An O atom (bonded to 1 In and 2 Ga; 3.53 Å from the defect) at an O vacancy (charge 0; the missing O was bonded to 1 In and 2 Ga; nearest metals Ga at 1.6 Å, Ga at 1.8 Å, In at 2.3 Å, Zn at 2.9 Å and Zn at 3.0 Å) in amorphous InGaZnO₄ was studied in LAK on r2SCAN geometries (remark: such values missed their lab check; a learned potential made the glass), where its ¹⁷O quadrupole coupling C_Q (eQV_zz/h) equals 5.38 MHz.